Calculated properties

crystal, case, theory, remark, magnitude of the defect energy difference between the two domains [eV]
V_O at the 180° (100) domain wall in orthorhombic Pca2_1 Hf0.5Zr0.5O2, "with the tetragonal pattern kept and the polar layers in register, cations ordered in planes that alternate along c, charge 0, defect at (0.25, 0.75, 0.25) of the non-polar parent's cell, 3-fold O site, one defect per 51 Å² of wall", PBEsol on r2SCAN+rVV10 geometries, not checked against measurements, 0.015